Calculated properties

Calculations on magnesium palladium hydride (Mg2PdH4) in I4/mmm, tetragonal with PBEsol yield a lowest q = 0 optical phonon frequency ν_opt (minus sign if imaginary) of 141.6 cm⁻¹.
With r2SCAN, we obtain for HfAu2 intermetallic in I4/mmm, tetragonal (at 6 GPa) a lowest q = 0 optical phonon frequency ν_opt (minus sign if imaginary) of 104.0 cm⁻¹.
With MACE-MPA-0 (machine-learned potential), we obtain for Al4PtNiIr4Mn2Zr4 in I-42m, tetragonal a lowest q = 0 optical phonon frequency ν_opt (minus sign if imaginary) of 57.13 cm⁻¹.
With HSE06, we obtain for MnGaAl2 intermetallic in I4/mmm, tetragonal (remark: doubtful) a lowest q = 0 optical phonon frequency ν_opt (minus sign if imaginary) of 136.0 cm⁻¹.
Calculations on Nb4Ni3 in P6/mmm with PET-OMat-S (machine-learned potential) yield a lowest q = 0 optical phonon frequency ν_opt (minus sign if imaginary) of 98.77 cm⁻¹.
With SevenNet-0 (machine-learned potential), we obtain for Sn2GeSiO8 in I-4, tetragonal a lowest q = 0 optical phonon frequency ν_opt (minus sign if imaginary) of 91.65 cm⁻¹.
Calculations on hafnium tungsten vanadium silicide (HfWV2Si4) in Pmm2, orthorhombic with r2SCAN yield a lowest q = 0 optical phonon frequency ν_opt (minus sign if imaginary) of 76.91 cm⁻¹.
With PET-MAD-S 1.6 (machine-learned potential), we obtain for CaB2S4 in I4/m, tetragonal a lowest q = 0 optical phonon frequency ν_opt (minus sign if imaginary) of -109.6 cm⁻¹.
With PET-MAD-S 1.6 (machine-learned potential), we obtain for B4PBiSb2 in Pmm2 a lowest q = 0 optical phonon frequency ν_opt (minus sign if imaginary) of 86.67 cm⁻¹.
With PBEsol, we obtain for HfZr4Zn intermetallic in P4/mmm, tetragonal a lowest q = 0 optical phonon frequency ν_opt (minus sign if imaginary) of 51.19 cm⁻¹.
With CHGNet 0.3.0 (machine-learned potential), we obtain for bismuth nickelate (BiNiO3) in R3m, rhombohedral a lowest q = 0 optical phonon frequency ν_opt (minus sign if imaginary) of 94.57 cm⁻¹.
Calculations on Hf3In2YC5N in P1, triclinic with PET-OMAD-S (machine-learned potential) yield a lowest q = 0 optical phonon frequency ν_opt (minus sign if imaginary) of 92.37 cm⁻¹.